GeSi5C6 [P3m1], -1.5% uniaxial strain along [11-20]; CHGNet 0.3.0 (machine-learned potential); volume per atom 10.7 Å^3/atom
orthorhombic WTe₂; PBE+D3(BJ); volume per atom 24.7 Å^3/atom